| Crystal | Symmetry | System | Functional | Result |
|---|---|---|---|---|
| NiP2 | C2/c | - | r²SCAN | K$_0$ 134 GPa |
| BrCu$_{15}$Sn$_{16}$ | R$\bar{3}$m | - | r2SCAN+rVV10 | ΔH$_f$ -0.01 eV atom⁻¹ |
| Ge$_3$La$_5$(0001) slab | P6$_3$/mcm | - | r²SCAN | surface energy σ 0.78 J m⁻² |
| Ge$_8$Ni$_8$Y$_3$(001) slab | I4/mmm | spin-restricted | r²SCAN | surface energy σ 0.77 J m⁻² |